Calculated properties

With r2SCAN+rVV10, we obtain for PoOBr2 in C2/m a net spin moment of 0.00 μB/atom.

With DFT-r2SCAN, we obtain for CaBe2Ge2-type PrNi$_{2}$As$_{2}$ (remark: 4f moments left out) a net spin moment of 0.00 μB/atom.

Calculations on Ba1 I4 Sn1 in C2/m, No. 12 with HSE06+D3 yield a net spin moment of 0.00 μB/atom.

Calculations on Ge1 Ir1 La1 in P4/nmm, No. 129 with r2SCAN+rVV10 yield a net spin moment of 0.00 μB/atom.

With r2SCAN+rVV10, we obtain for I6 Lu1 Na3 in C2, No. 5 a net spin moment of 0.00 μB/atom.

With r2SCAN+rVV10, we obtain for KCu5Te3 in P3m1 a net spin moment of 0.00 μB/atom.

Calculations on KNbO3 in Amm2 with r2SCAN+rVV10 yield a net spin moment of 0.00 μB/atom.

Calculations on B2 Ca1 O6 Ti1 in C2/c, No. 15 with DFT-r2SCAN yield a net spin moment of 0.00 μB/atom.

With DFT (LDA), we obtain for Ca3 N8 Nb2 Zr2 in C2, No. 5 a net spin moment of 0.00 μB/atom.

With HSE06+D3, we obtain for ZnAl2Te4 in I-42m a net spin moment of 0.00 μB/atom.

Calculations on Li3TaMoN4 in R3m with DFT-r2SCAN yield a net spin moment of 0.00 μB/atom.

Calculations on La1 Rh2 Si2 in I4/mmm, No. 139 with r2SCAN+rVV10 yield a net spin moment of 0.00 μB/atom.